{"formula": "tetragonal AgLi₂AsTe₄", "sg": "#121", "xc": "PET-MAD-S 1.6 (machine-learned potential)", "Hill shear modulus [GPa]": 7.00, "Hill Young's modulus E_H [GPa]": 19.41, "elastic stiffness c11 [GPa]": 36.97, "elastic stiffness c12 [GPa]": 30.85, "elastic stiffness c13 [GPa]": 22.31, "elastic stiffness c33 [GPa]": 33.53}